DFT results

Within PBEsol, intermetallic Au₄Cu (I4/mmm, tetragonal) (remark: doubtful) is found to have an electronic DOS in a window of about ±0.4 eV centered on the Fermi energy of 0.263 states/eV per atom.

Within HSE06, a neutral Mg-site vacancy (V_Mg) in intermetallic MgNiIn₅ (P4/mmm, tetragonal) (simulation box of 28 atoms) is found to have an electronic DOS in a window of about ±0.4 eV centered on the Fermi energy of 0.360 states/eV per atom.

intermetallic Nb₆MnAl (Pm3̄, cubic) was studied in SOGGA, where its electronic DOS in a window of about ±0.4 eV centered on the Fermi energy equals 0.759 states/eV per atom.

Within vdW-DF-cx, a neutral W interstitial (Wᵢ) in tungsten nitride W₂N₃ (Cm, monoclinic) (simulation box of 30 atoms) (remark: doubtful: the average over energy may be far from the value at the Fermi level itself, and can even change the other way) is found to have an electronic DOS in a window of about ±0.4 eV centered on the Fermi energy of 0.235 states/eV per atom.

As substituting for Si (As_Si) in CaCo₂SiGe (I4mm, tetragonal) (1 out of 5) was studied in r2SCAN+rVV10, where its electronic DOS in a window of about ±0.4 eV centered on the Fermi energy equals 0.457 states/eV per atom.

intermetallic Ti₂NbAl₃ (P3̄m1, trigonal) was studied in LDA, where its electronic DOS in a window of about ±0.4 eV centered on the Fermi energy equals 0.706 states/eV per atom.

Ag₃SF₂ (C2/m, monoclinic) was studied in PBEsol, where its electronic DOS in a window of about ±0.4 eV centered on the Fermi energy equals 0.264 states/eV per atom.

Within r2SCAN, intermetallic ScMnPt₂ (P4/mmm, tetragonal) is found to have an electronic DOS in a window of about ±0.4 eV centered on the Fermi energy of 0.340 states/eV per atom, a spin polarization near the Fermi level of -58.88 % and a largest single-site spin moment (m_max) of 4.022 μ_B.

Pt3In7 (Im-3m) was studied in HSE12s, where its electronic DOS in a window of about ±0.4 eV centered on the Fermi energy equals 0.209 states/eV per atom.

Within r2SCAN, a neutral Ti-site vacancy (V_Ti) (site 2 of 2) in Ti₂Mn₂Ir₂ZnAl (P4̄m2, tetragonal) (simulation box of 32 atoms) is found to have an electronic DOS in a window of about ±0.4 eV centered on the Fermi energy of 0.554 states/eV per atom, a spin polarization near the Fermi level of 8.00 %, a net spin magnetisation per cell of 31.66 μ_B and a largest single-site spin moment (m_max) of 4.011 μ_B.

the titanium zirconium molybdenum carbide Ti₂ZrMoC₄ (R3m, rhombohedral) was studied in r2SCAN+SOC, where its electronic DOS in a window of about ±0.4 eV centered on the Fermi energy equals 0.266 states/eV per atom.

ZrPd6Ga (P4/mmm) was studied in HSE12s, where its electronic DOS in a window of about ±0.4 eV centered on the Fermi energy equals 0.199 states/eV per atom.

A neutral Ir vacancy (next to 3 Cu and 9 Ir) in Ir3Cu (C2/m) (36-atom cell) was studied in HSE06, where its electronic DOS in a window of about ±0.4 eV centered on the Fermi energy equals 0.589 states/eV per atom.

Hf substituting for Ta in TaCu3Zn2 (P4/mmm) (1 in 4) was studied in r2SCAN+SOC, where its electronic DOS in a window of about ±0.4 eV centered on the Fermi energy equals 0.425 states/eV per atom.

Within HSE06, a neutral Rh-on-P antisite (Rh_P) in barium rhodium phosphide BaRh₂P₂ (I4/mmm, tetragonal) (simulation box of 25 atoms) is found to have an electronic DOS in a window of about ±0.4 eV centered on the Fermi energy of 0.297 states/eV per atom.

A neutral Mo-on-Nb antisite (Mo_Nb) in zirconium niobium molybdenum nitride ZrNbMoN₃ (P3̄m1, trigonal) (simulation box of 48 atoms) was studied in r2SCAN+SOC, where its electronic DOS in a window of about ±0.4 eV centered on the Fermi energy equals 0.395 states/eV per atom.

A neutral Y-site vacancy (V_Y) in yttrium palladium boride Y₂Pd₆B (P4/mmm, tetragonal) (simulation box of 36 atoms) was studied in PBEsol, where its electronic DOS in a window of about ±0.4 eV centered on the Fermi energy equals 0.283 states/eV per atom.

In substituting for Ti (In_Ti) in titanium cobalt silicide TiCoSi (P6̄2m, hexagonal) (1 out of 9) was studied in PBEsol (remark: doubtful: the average over energy may be far from the value at the Fermi level itself, and can even change the other way), where its electronic DOS in a window of about ±0.4 eV centered on the Fermi energy equals 0.725 states/eV per atom.

Within HSEsol, a neutral H interstitial (Hᵢ) in intermetallic SrGa₆ (P4/mmm, tetragonal) (simulation box of 28 atoms) is found to have an electronic DOS in a window of about ±0.4 eV centered on the Fermi energy of 0.260 states/eV per atom.

Within PBEsol, a neutral H interstitial (Hᵢ) in lanthanum rhodium phosphide LaRh₂P₂ (P3₂21, trigonal) (simulation box of 30 atoms) is found to have an electronic DOS in a window of about ±0.4 eV centered on the Fermi energy of 0.513 states/eV per atom.

Within HSEsol, In substituting for Si (In_Si) in platinum palladium silicide PtPdSi (P4/nmm, tetragonal) (1 out of 8) is found to have an electronic DOS in a window of about ±0.4 eV centered on the Fermi energy of 0.107 states/eV per atom.

A neutral Mg-site vacancy (V_Mg) in barium magnesium oxide Ba₃MgO (Pm3̄m, cubic) (simulation box of 40 atoms) was studied in BLYP, where its electronic DOS in a window of about ±0.4 eV centered on the Fermi energy equals 0.872 states/eV per atom.

Within PBEsol, intermetallic HfTa₂Nb₂ (R3̄m, rhombohedral) is found to have an electronic DOS in a window of about ±0.4 eV centered on the Fermi energy of 1.363 states/eV per atom.

Mg2Cu3P (P63/mmc) was studied in r2SCAN-L, where its electronic DOS in a window of about ±0.4 eV centered on the Fermi energy equals 0.220 states/eV per atom.

Rh4InSe8 (F-43m) was studied in PBEsol, where its electronic DOS in a window of about ±0.4 eV centered on the Fermi energy equals 0.540 states/eV per atom, its GH equals 11.35 GPa, its Young's modulus E in the Hill approximation equals 32.06 GPa, its c11 equals 73.31 GPa, its c12 equals 54.91 GPa and its c44 equals 13.05 GPa.

the barium gold gallium antimonide Ba₂Au₄Ga₃Sb (C222, orthorhombic) was studied in vdW-DF-cx, where its electronic DOS in a window of about ±0.4 eV centered on the Fermi energy equals 0.482 states/eV per atom.

A neutral Zr-on-vanadium antisite (Zr_V) in intermetallic ZrVRh₆ (P4/mmm, tetragonal) (simulation box of 32 atoms) was studied in HISS, where its electronic DOS in a window of about ±0.4 eV centered on the Fermi energy equals 0.461 states/eV per atom.

A neutral Ag vacancy in Mg3Pd2Ag3 (P-62m) (24-atom cell) was studied in r2SCAN, where its electronic DOS in a window of about ±0.4 eV centered on the Fermi energy equals 0.309 states/eV per atom.

Se substituting for Te (site 3 of 6) in Sc2Ge3Te6 (Cm) (1 in 18) was studied in N12, where its electronic DOS in a window of about ±0.4 eV centered on the Fermi energy equals 0.240 states/eV per atom.

Within BEEF-vdW, Y6GaBi2 (P-62m) is found to have an electronic DOS in a window of about ±0.4 eV centered on the Fermi energy of 1.385 states/eV per atom.

Within r2SCAN, Fe substituting for Ni (Fe_Ni) (next to 6 Co, 4 Cr and 2 Ni) in intermetallic Cr₂Co₃Ni₃ (Pmmm, orthorhombic) (1 out of 12) (remark: doubtful: the cells may be in different spin or electronic states, so their differences needn't come from the stated change) is found to have an electronic DOS in a window of about ±0.4 eV centered on the Fermi energy of 1.176 states/eV per atom, a spin polarization near the Fermi level of 25.68 % and a net spin magnetisation per cell of 33.22 μ_B.

Within PBEsol, the hafnium titanium phosphide Hf₃TiP₅ (Cm, monoclinic) is found to have an electronic DOS in a window of about ±0.4 eV centered on the Fermi energy of 0.357 states/eV per atom and a ΔH_mix relative to Ti₄P₅ (I4/m) and Hf₄P₅ (I4/m) of 17.66 meV per atom.